Simulation summary

Formula	System	Method	Remark	Result
clean W(110) surface	H2O adsorbed on a full inhibitor layer of aniline (bound by aniline → C6H6N* + ½ H2; 2.7 per nm²), in-plane cell area 1.48 nm²	r²SCAN+rVV10	-	Δμ per cell on adsorption (positive for positive end outward) -0.08 e Å; ΔWF upon adsorption 0.09 eV; ZPVE contribution to the adsorption energy 0.07 eV; entropy change on adsorption (harmonic approximation, 250 °C, 1 bar) -129 J/(mol K)
a-HfO2 with an OH site density of 6.7 sites/nm²	reaction HfCl4 → HfCl3* + Cl* at a full inhibitor layer of butyl(dimethylamino)dimethylsilane (bound by SiMe2(nBu)(NMe2) + H* → SiC6H15* + C2H7N; 2.5 per nm²), in-plane cell area 1.19 nm²	optB88-vdW//r²SCAN+rVV10	not checked against measurements; one patch of a glass that a learned potential made; the top may be a constrained point on the way into the layer; the top of the way in, as none of the reaction's own was located	apparent barrier (transition state vs. separated reactants) 0.89 eV; ΔETS, inhibited minus uninhibited surface, each at its best site 2.89 eV
TiN (100), bare	MoCl5 adsorbed on a full inhibitor layer of trichloro(propyl)silane (bound by Si(nPr)Cl3 → SiC3H7Cl2* + Cl*; 1.7 per nm²), in-plane cell area 1.78 nm²	transition-state theory on rev-vdW-DF2//r²SCAN+rVV10	not checked against measurements; with estimated vibrations	activation energy for molecular desorption from the Arrhenius equation at 400 °C 2.61 eV; decadic logarithm of the molecular desorption rate constant in s⁻¹ at 250 °C -5.9; decadic logarithm of the molecular desorption rate constant in s⁻¹ at 400 °C -0.3; decadic logarithm of the molecular desorption rate constant in s⁻¹ at 550 °C 3.3
SiO2(101) (α-cristobalite, 4.9 surface Cl/nm²)	reaction Cl* + Hf(NEtMe)4 → NEtMe* + HfCl(NEtMe)3 (Hf(NEtMe)4 = tetrakis(ethylmethylamido)hafnium), in-plane cell area 1.63 nm²	r²SCAN+rVV10	-	lower bound on the imaginary frequency of the transition state 90 cm-1; zero-point energy correction to the transition-state energy relative to the separated reactants 0.09 eV
hydroxylated wurtzite ZnO(0001), with 5.6 bridging OH per nm²	reaction Ru(dmbd)(CO)3 → RuC9H10O3* (in which the surface's O-H bond parts; Ru(dmbd)(CO)3 = tricarbonyl(2,3-dimethylbutadiene)ruthenium), 1.08 nm² cell	rev-vdW-DF2//r²SCAN+rVV10	r2SCAN+rVV10 missed its lab check on barriers; the polar slab has an unscreened field	apparent barrier (transition state vs. separated reactants) -0.05 eV
clean Ru(0001) surface	H2O adsorbed on a full inhibitor layer of diethyl sulfide (bound by Et2S → C2H5S* + C2H5*; 2.5 per nm²), in-plane cell area 1.57 nm², pressure of the gas 10 Pa	transition-state theory on r²SCAN+rVV10	this method missed its lab check on layers' densities and losses; the reference surface relaxed to a lower form	base-10 logarithm of the equilibrium fractional coverage of the intact adsorbate at 250 °C, without reactions -7.0
bare Rh(111)	reaction Ru(EtCp)2 → C14H17Ru* + H* (by C-H scission; Ru(EtCp)2 = bis(ethylcyclopentadienyl)ruthenium), 0.99 nm² cell, gas at 10 Pa	transition-state theory on optB88-vdW//r²SCAN+rVV10	r2SCAN+rVV10 missed its lab check on sticking probabilities; a higher saddle may lie on the way; crowded by its periodic images; its electronic state is in doubt; r2SCAN+rVV10's magnetism here may be an artefact; the adsorbed molecule has a nearly broken bond; with estimated vibrations	Arrhenius activation energy referenced to the adsorbed state at 250 °C 0.86 eV; log10 of the forward rate constant from the adsorbed state (s⁻¹) at 250 °C 4.9
Cu2O(100) with 5.6 bridging OH per nm² (a model of copper's native oxide), carrying the product of O-H* + CoCp2 → O-Co(C5H5)* + CpH	reaction Co(C5H5)* + H2 → CoH(C5H5)* + H* (with that H on an atom that held the fragment), 1.43 nm² cell	rev-vdW-DF2//r²SCAN+rVV10	not checked against measurements; the precursor's own reaction is doubtful	reaction energy from the separated reactants to the adsorbed products, with the surface annealed -0.87 eV
bare Cu(111)	reaction Ru(tmm)(CO)3 → Ru(tmm)(CO)2* + CO* (Ru(tmm)(CO)3 = tricarbonyl(trimethylenemethane)ruthenium) at a full inhibitor layer of HCOOH (bound by HCOOH → CHO2* + ½ H2; 6.7 per nm²), 1.48 nm² cell, gas at 10 Pa	transition-state theory on r²SCAN+rVV10	not checked against measurements; a lower path may exist; from a constrained structure, not a true saddle; the inhibitors move aside, over an unknown barrier; with estimated vibrations	log10 of the frequency factor for reaction of the adsorbed molecule in s⁻¹ at 250 °C 12.6; log10 of the forward rate constant from the adsorbed state (s⁻¹) at 250 °C -3.2
a-TiO2 (4.1 OH/nm²) after the reaction O-H* + Mo(NtBu)2(NMe2)2 → O-Mo(NtBu)2(NMe2)* + HNMe2	H2 adsorbed, in-plane cell area 1.46 nm²	HSE06-D3(BJ)//r²SCAN+rVV10	not checked against measurements; one patch of a glass that a learned potential made; the precursor's own reaction is doubtful	adsorption energy for molecular (undissociated) adsorption, negative if favorable -0.16 eV
Ge(100)-(2×1):H with one H per dimer atom	Mo(CO)6 adsorbed, in-plane cell area 1.28 nm²	rev-vdW-DF2//r²SCAN+rVV10	not checked against measurements	adsorption energy for molecular (undissociated) adsorption, negative if favorable -0.36 eV
disordered RuO2 layer on Ru(0001), with 3.8 OH per nm² (a model of ruthenium's native oxide)	reaction [C5H7O2]* + Ru(EtCp)2 → EtCp* + [C5H7O2]Ru(EtCp)* (Ru(EtCp)2 = bis(ethylcyclopentadienyl)ruthenium) at a full inhibitor layer of acetylacetone (enol) (bound by Hacac + OH* → C5H7O2* + H2O; 2.5 per nm²), less one molecule per cell,, 1.57 nm² cell, gas at 10 Pa	transition-state theory on r²SCAN+rVV10	not checked against measurements; from a constrained structure, not a true saddle; its electronic state is in doubt; one patch of a glass that a learned potential made; the final products' energy is unknown; with estimated vibrations	log10 of the net turnover frequency in s⁻¹ at 150 °C, neglecting competing reactions -33.4; log10 of the net turnover frequency in s⁻¹ at 250 °C, neglecting competing reactions -26.9; log10 of the net turnover frequency in s⁻¹ at 350 °C, neglecting competing reactions -22.7
pristine Si(100) with tilted dimers in a p(2×2) arrangement	reaction SiCl4 → SiCl3* + Cl*, in-plane cell area 1.18 nm², pressure of the gas 10 Pa	transition-state theory on rev-vdW-DF2//r²SCAN+rVV10	this method missed its lab check on sticking probabilities; a lower path may exist; the path was followed in a higher electronic state	Arrhenius activation energy referenced to the adsorbed state at 250 °C 0.29 eV
amorphous Si3N4 with 4.3×10¹⁴ cm⁻² NH2 and 4.3×10¹⁴ cm⁻² NH	reaction N-H* + Ru(EtCp)2 → N-Ru(EtCp)* + EtCpH (Ru(EtCp)2 = bis(ethylcyclopentadienyl)ruthenium) at a full inhibitor layer of phenol (bound by phenol → C6H5O* + H*; 1.7 per nm²), less one molecule per cell,, in-plane cell area 1.16 nm², pressure of the gas 10 Pa	transition-state theory on rev-vdW-DF2//r²SCAN+rVV10	not checked against measurements; an unconfirmed saddle; its edge-sharing tetrahedra may be unusually reactive; one patch of a glass that a learned potential made; the slab has a lower form; with estimated vibrations	log10 of the net turnover frequency in s⁻¹ at 150 °C, neglecting competing reactions -20.9; log10 of the net turnover frequency in s⁻¹ at 250 °C, neglecting competing reactions -16.2; log10 of the net turnover frequency in s⁻¹ at 350 °C, neglecting competing reactions -13.0
θ-TaN(0001) surface with NH at full coverage in place of the next N layer	reaction N-H* + MoO2Cl2 → N-MoO2Cl* + HCl, in-plane cell area 0.89 nm², pressure of the gas 10 Pa	transition-state theory on rev-vdW-DF2//r²SCAN+rVV10	this method missed its lab check on sticking probabilities; crowded by its periodic images; its electronic state is in doubt; the adsorbed molecule is an ion; with estimated vibrations	Arrhenius activation energy referenced to the adsorbed state at 250 °C 0.93 eV; log10 of the forward rate constant from the adsorbed state (s⁻¹) at 250 °C 2.7
bare Mo(110)	reaction [C4H11O3Si]H* + MoO2Cl2 → [C4H11O3Si]MoO2Cl* + HCl at a full inhibitor layer of butyltrihydroxysilane (bound by Si(nBu)(OH)3 → SiC4H11O3* + ½ H2; 5.2 per nm²), 1.54 nm² cell, gas at 10 Pa	transition-state theory on rev-vdW-DF2//r²SCAN+rVV10	not checked against measurements; from a constrained structure, not a true saddle; the adsorbed precursor is ionized, so this holds only at about one per cell; the reference layer relaxed to a lower form; the top may be a constrained point on the way into the layer; with estimated vibrations	log10 of the net turnover frequency in s⁻¹ at 250 °C, neglecting competing reactions -9.5; log10 of the net turnover frequency in s⁻¹ at 400 °C, neglecting competing reactions -7.6; log10 of the net turnover frequency in s⁻¹ at 550 °C, neglecting competing reactions -6.3
hydroxylated monoclinic ZrO2(-111) with 4.5 bridging OH nm⁻²	reaction Ru(acac)3 → RuC15H21O6* (in which its C bonds to the surface's O; Ru(acac)3 = tris(acetylacetonato)ruthenium), in-plane cell area 1.33 nm²	rev-vdW-DF2//r²SCAN+rVV10	not checked against measurements	ΔE, separated reactants → adsorbed products -1.08 eV
(0001) surface of wurtzite CoO bearing 5.7 bridging OH groups per square nanometre, representing cobalt native oxide	reaction O-[C6H11]* + Ru(EtCp)2 → O-Ru(EtCp)* + [C6H11]EtCp (Ru(EtCp)2 = bis(ethylcyclopentadienyl)ruthenium) at a full inhibitor layer of 3-hexyne (bound by hexyne + H* → C6H11*; 2.8 per nm²), in-plane cell area 1.40 nm²	rev-vdW-DF2//r²SCAN+rVV10	not checked against measurements; from a constrained structure, not a true saddle; this method nearly closes the oxide's gap	apparent barrier (transition state vs. separated reactants) 5.81 eV; Ea from the adsorbed state 6.38 eV
NiAl (110), bare	reaction MoF6 → MoF5* + F*, in-plane cell area 0.92 nm², pressure of the gas 10 Pa	transition-state theory on optB88-vdW//r²SCAN+rVV10	r2SCAN+rVV10 missed its lab check on sticking probabilities; a higher saddle may lie on the way; a lower path may exist; other bonds change too; the adsorbed molecule has a nearly broken bond	Arrhenius activation energy referenced to the adsorbed state at 250 °C 0.03 eV; log10 of the forward rate constant from the adsorbed state (s⁻¹) at 250 °C 12.7
amorphous Al2O3 with 7.2 OH per nm²	reaction MoCl5 → MoCl4* + Cl* at a full inhibitor layer of benzoic acid (bound by PhCOOH + OH* → C7H5O2* + H2O; 4.5 per nm²), less one molecule per cell,, 1.11 nm² cell	r²SCAN+rVV10	not checked against measurements; a product has no bond to the surface, and might desorb; a surface atom is drawn up, over an unknown barrier; one patch of a glass that a learned potential made; the slab has a lower form	ΔE, separated reactants → adsorbed products -1.09 eV
amorphous MoO3 surface bearing 4.1 OH groups per square nanometer, a model of the native oxide on Mo metal	bis(cyclopentadienyl)ruthenium adsorbed, in-plane cell area 1.46 nm²	r²SCAN+rVV10	not checked against measurements; a structure isn't fully relaxed; an electron probably moves on adsorption; one patch of a glass that a learned potential made; the adsorbed molecule is an ion	adsorption energy for molecular (undissociated) adsorption, negative if favorable -1.11 eV
amorphous WO3 with 4.1 OH per nm² (a model of tungsten's native oxide), carrying the product of O-H* + RuCp2 → O-Ru(C5H5)* + CpH	reaction Ru(C5H5)* + H2 → RuH* + CpH, in-plane cell area 1.46 nm²	r²SCAN+rVV10	not checked against measurements; one patch of a glass that a learned potential made; the precursor's own reaction is doubtful	Ea from the adsorbed state 1.09 eV; apparent barrier (transition state vs. separated reactants) 1.01 eV; ΔE, separated reactants → adsorbed products 0.07 eV; reaction energy from the separated reactants to the separated products 3.52 eV; by-product desorption energy 3.45 eV